Computed values

Formula, Space group, Method, Remark, Result, measured
BaTiO3, P3m1, r2SCAN, -, density 5.616 g/cm^3; mean NN distance 2.122 Å; a 3.565 Å; unit-cell parameter c 6.265 Å; average first-shell bond length around the O site 2.364 Å, BaTiO3 (phase not stated): density 6.02 g/cm³ (with 0.45 wt% Fe2O3)
Pb₃SeO₆, No. 148, SevenNet-l3i5 (machine-learned potential), without LO-TO splitting, highest optical phonon frequency at Γ 598 1/cm, -